Calculated properties

According to r2SCAN+D3(BJ)-ATM, the (001) YGaF6 surface (Fm-3m) (16.2 Å film) has an electron affinity χ of 3.1 eV.

According to optB88-vdW, the (001) surface of ScAlN2 (P4/nmm) (8.4 Å film) has an electron affinity χ of 2.6 eV.

At the DFT (PBEsol) level, the (11-20) BeZnS2 surface (Cm) (3.6 Å film) shows an electron affinity χ of 2.8 eV.

At the HISS level, a sheet of AsSeCl (P63mc) (1 layer) (remark: doubtful) shows an electron affinity χ of 5.3 eV.